First-principles data

Task: estimate the RPA@r2SCAN result for B4SbAs3 (space group P-43m).
Answer: mixing energy relative to BAs and BSb in the F4̄3m structure 48.29 meV atom⁻¹